First-principles data

With r²SCAN, we obtain for tetragonal PtSnO4 (I4_1md, #109) a density of 9.10 g/cm3 and a cohesive energy of 4.61 eV per atom.

Calculations on tetragonal BiSc2O2 (I4/mmm, #139) with phonons alone in PBEsol, at 300 K yield an electron mean free path λ (300 K) of 6.7 nm.

With r²SCAN, we obtain for spinel magnesium cobaltite(100) surface (no spin) an ionization potential of 4.9 eV.

Calculations on rhombohedral HfTa3Fe5Sb4 (R3m, #160) with r²SCAN yield an E_f of -0.1 eV per atom.

With r2SCAN+U, we obtain for tetragonal NiW2O6 (P4_2/mnm, #136) a net magnetization of 0.0 Bohr magnetons per atom.

Calculations on orthorhombic Ba3PbTe4 (Pmmm, #47) with HSE yield a computed bandgap energy of 2.2 eV.

With r²SCAN, we obtain for orthorhombic CaInGaO4 (Pnma, #62) a modulus of rigidity (G) of 82 GPa and a Young's modulus (Y) of 211 GPa.

Calculations on the (101) surface of ScCuAl4 (P4/mmm) with r²SCAN yield a surface formation energy of 1.5 J/m².

Calculations on monoclinic Ti3WC4 (C2/m, #12) with GGA-PBEsol yield a bulk modulus of 301 GPa.

With r²SCAN, we obtain for rhombohedral La2GaAlO6 (R-3, #148) a density of 6.89 g/cm3, an E_compound − E_competing phases of 4 meV atom⁻¹ and a cohesive energy of 6.42 eV per atom.

Calculations on calcite-type aluminium orthoborate (R-3c, #167) (temperature: 300) with Boltzmann equation in PBEsol yield a mean κ_L at room temperature (BTE, PBEsol) of 41.03 W/m·K, a lattice thermal conductivity along the least conductive direction at room temperature (BTE, PBEsol) of 39.26 W/m·K, a κ_L,max/κ_L,min at room temperature from the PBEsol phonon BTE of 1.07, an average fractional linewidth Γ/ω at room temperature from the phonon BTE with PBEsol force constants of 0.57 % and an interband tunnelling share of κ_lat at room temperature (Boltzmann equation, PBEsol functional) of 1.06 %.

With r²SCAN, we obtain for hexagonal Ti4GeB2N2 (P-6m2, #187) a r2SCAN square-wire resistivity ρ (w = 8 nm, T = 300 K) of 28.5 uOhm cm.